Q: What does r²SCAN give for Cd$_{2}$Cl$_{7}$CsLi$_{2}$ (I4/mmm)?
A: The bandgap (r2SCAN, SOC not included) is 3.23 eV.

Task: estimate the r²SCAN result for As$_{3}$Ge$_{2}$Si (C2/m).
Answer: bandgap (r2SCAN, SOC not included) 0.75 eV

Task: estimate the r²SCAN result for ZrO2 (Pbca).
Answer: bandgap (r2SCAN, SOC not included) 4.37 eV
Experiment gives ZrO2 (phase not stated) a band gap of 5.6 eV (nominal reported gap).

Q: What does r²SCAN give for BiCdSbSr$_{2}$ (Cmc2$_{1}$)?
A: The bandgap (r2SCAN, SOC not included) is 0.59 eV.

Task: estimate the r²SCAN result for Ge$_{5}$SeTe$_{4}$ (C2/m).
Answer: bandgap (r2SCAN, SOC not included) 0.13 eV

Q: What does r²SCAN give for BiLuO$_{3}$ (R-3)?
A: The bandgap (r2SCAN, SOC not included) is 2.99 eV.

Task: estimate the r²SCAN result for Br$_{8}$In$_{2}$NaRb (I-4m2).
Answer: bandgap (r2SCAN, SOC not included) 3.44 eV

Task: estimate the r²SCAN result for CCl$_{3}$Th$_{2}$ (C2/m).
Answer: bandgap (r2SCAN, SOC not included) 0.48 eV

Q: What does r²SCAN give for BeGeAs2 (I-42d)?
A: The bandgap (r2SCAN, SOC not included) is 0.92 eV.

Q: What does r²SCAN give for C$_{26}$H$_{36}$N$_{2}$O$_{10}$Zn (C2)?
A: The bandgap (r2SCAN, SOC not included) is 4.10 eV.

Task: estimate the r²SCAN result for Br$_{3}$Ga$_{2}$Na (I4/mmm).
Answer: bandgap (r2SCAN, SOC not included) 2.02 eV

Task: estimate the r²SCAN result for C$_{19}$H$_{38}$O$_{7}$ (P1).
Answer: bandgap (r2SCAN, SOC not included) 5.21 eV